According to transition-state theory on RPBE//r2SCAN+rVV10, the reaction O-H* + AlMe3 → O-AlMe2* + CH4 (first ligand exchange) on α-quartz SiO2(0001) (9.7 geminal silanols nm⁻²) (1.44 nm² surface cell) (remark: r2SCAN+rVV10 missed its lab check on barriers) has a log10 of the rate of crossing the barrier in s⁻¹ (from the gas at 1 Torr, per free site, 100 °C) of -7.0, a log10 of the rate of crossing the barrier in s⁻¹ (from the gas at 1 Torr, per free site, 200 °C) of -5.7, a log10 of the rate of crossing the barrier in s⁻¹ (from the gas at 1 Torr, per free site, 300 °C) of -4.9 and a log10 of the rate of crossing the barrier in s⁻¹ (from the gas at 1 Torr, per free site, 400 °C) of -4.3.